compound; space group; system; method; D(E) averaged from about 0.4 eV below to about 0.4 eV above E_F [states/eV per atom]
LiNa2F4; Fd-3m; In-on-Na substitution (In_Na), 12.5% In; GGA-PBEsol; 1.246
G-phase Ti6Co7Al16; -; neutral Co-site vacancy (V_Co) (site 1 of 2), 29-atom cell; r²SCAN; 0.668